First-principles data

We ran one-shot HSE06 on r2SCAN+rVV10 orbitals and geometries on an unsupported (100) nanosheet comprising 6 cationic layers of orthorhombic Pca21-HfO2 (c as the polar axis, uptake of 1 HF per surface in a 25 Å² cell) (remark: not checked against measurements; sensitive to the arrangement of H; the k-mesh can miss a band edge) and found that its electron affinity measured from the bulk E_C to the mean of the two surface vacuum levels is 2.59 eV.
We ran r2SCAN+rVV10 on a free-standing (211) slab of antipolar orthorhombic (Pbca) ZrO2 with 5 cation layers (H2O adsorbed on both surfaces at 4 per 91 Å² each, indexed to lattice parameters 10.1, 5.3 and 5.1 Å) (remark: not checked against measurements; sensitive to the arrangement of H; the k-mesh can miss a band edge) and found that its electron affinity measured from the bulk E_C to the mean of the two surface vacuum levels is 2.08 eV.
We ran r2SCAN+rVV10 on an unsupported (111) nanosheet comprising 3 cationic layers of orthorhombic Pca21-Hf0.5Zr0.5O2 ([001] polar axis, Hf and Zr on alternating atomic planes, coverage per 45 Å² of 1 OH⁻ (positive face) and 1 H⁺ (negative face)) (remark: not checked against measurements; sensitive to the arrangement of H; the k-mesh can miss a band edge) and found that its χ (bulk CBM, P⁺ surface) is 2.44 eV and its E_vac − E_CBM(bulk) at the negative polar face is 2.01 eV.